Simulation summary

r2SCAN+rVV10 run on tetragonal Fr4S4V (P4_2/nmc) finished: mean electron mass = 3.40 m_e
DFT (r2SCAN) run on tetragonal Cu2GdLa3O8 (P4mm) finished: mean electron mass = 0.78 m_e
r2SCAN+U run on Ba3Mn2HfO9 (P63/mmc) finished: mean electron mass = 38.00 m_e
r2SCAN+rVV10 run on triclinic C21H14ClNO (P-1) finished: mean electron mass = 6.40 m_e
DFT (r2SCAN) run on cubic F6PbSr (Fm-3m) finished: mean electron mass = 1.10 m_e
DFT (r2SCAN) run on rhombohedral AgF6Li (R-3) finished: mean electron mass = 8.80 m_e
r2SCAN+U run on triclinic MnO3Ti (P-1) finished: mean electron mass = 4.70 m_e
DFT (r2SCAN) run on Na3Ho3SnS8 (R-3m) finished: mean electron mass = 0.36 m_e